First-principles data

Crystal	Symmetry	System	lab value	Theory	Remark	Result
In₇AlP₂Sb₆	Pm, monoclinic	Sn incorporated on the P sublattice (next to 4 In), substitution level 1/4	-	r2SCAN+rVV10	-	substitutional energy 0.78 eV
alpha-ThSi2-type LaGe₂	I4₁/amd, tetragonal	-	a = 4.321, c = 14.209 Å (α-ThSi2 type)	r2SCAN meta-GGA	-	length of lattice vector a 4.312 Å; lattice constant c 15.57 Å
YScCSe	P6₃mc, hexagonal	-	-	SOGGA	-	DOS within ~0.2 eV of E_F 0.086 states/eV per atom
TiNb₂Ge₂	P4/mbm, tetragonal	neutral Ti vacancy, 30-atom supercell, referenced to the pure elements	-	MS-PBEl	doubtful: it includes the strain energy of another functional's geometry	energy of formation 3.15 eV
TiTaCu	P4/nmm, tetragonal	-	-	MACE-MPA-0 (machine-learned potential)	-	lowest ω_opt(Γ) (< 0 if imaginary) 91.16 cm^-1
Rb3TcO4	I-42m	-	-	r2SCAN meta-GGA	-	formation energy from the elements -1.73 eV per atom
RbBrCl₂	R3̄m, rhombohedral	-	-	DFT (PBEsol)	-	calculated largest gap near E_F 2.275 eV; calculated energy of the lowest unoccupied state relative to the highest occupied state 2.275 eV
Ca2HfZr3Ir4	C222	-	-	HSE06 hybrid DFT	doubtful: it includes the strain energy of another functional's geometry	formation energy referenced to the I4/mmm phases of CaHf₂Ir₂ and CaZr₂Ir₂ 0.719 meV/atom
scheelite-type BaMoO₄	I4₁/a, tetragonal	-	formation enthalpy = -370 kcal/mol, or -2.67 eV/atom (298 K)	DFT (PBEsol)	-	formation energy from the elements -2.61 eV per atom
Sc₂V₂AsP₃O₁₆	Cm, monoclinic	-	-	HSE06 hybrid DFT	-	maximum site-projected spin moment 1.874 μB
AuBiTe (001)	P2₁3, cubic	13.8 Å thick film	-	HSE06 hybrid DFT	-	calculated electronic band gap 0.00 eV
Pt2CuGa	I4/mmm	neutral Pt vacancy, 32-atom cell	-	r2SCAN meta-GGA	-	DOS within ~0.4 eV of E_F 0.263 states/eV per atom
CrMn₃Ni₂	Amm2, orthorhombic	-	-	MEAM (force field)	doubtful: the cell and its end members may not have kept one structure	formation energy referenced to the Amm2 phases of CrNi₅ and CrMn₅ -94.99 meV/atom
MgCd₂SSe₂ (112̄0)	P3m1, trigonal	9.7 Å thick film	-	DFT (PBEsol)	-	mean nearest-neighbor separation 2.614 Å; film thickness measured between the outermost atomic centers 8.098 Å; separation of the closest pair of atoms 2.439 Å
V₃Co₇	C2/m, monoclinic	Ta incorporated on the vanadium sublattice (next to 12 Co), substitution level 1/9	-	r2SCAN meta-GGA	-	DOS within ~0.4 eV of E_F 0.879 states/eV per atom
HfAg₃	P4/nmm, tetragonal	neutral H interstitial defect, 32-atom host supercell, Hf-rich regime	-	DFT (PBEsol)	-	energy of formation -0.47 eV